GGA-PBEsol predicts that a two-dimensional structure of Br4Mo3P4W (remark: doubtful: it includes the strain energy of another functional's geometry) has an alloy formation energy referenced to the corresponding MoPBr and WPBr sheets of -2.363 meV atom⁻¹.